Computed values

bare W(110), reaction HfCp(NMe2)3 → C11H22HfN3* + H* (by C-H scission; HfCp(NMe2)3 = (cyclopentadienyl)tris(dimethylamido)hafnium) at a full inhibitor layer of CF3COOH (bound by CF3COOH → C2OF3* + O* + ½ H2; 3.4 per nm²), less one molecule per cell,, 1.48 nm² cell, gas at 10 Pa by transition-state theory on rev-vdW-DF2//r2SCAN+rVV10 (remark: not checked against measurements; a product has no bond to the surface, and might desorb; with estimated vibrations) => log10 of the reverse rate constant in s⁻¹ (250 °C) 8.4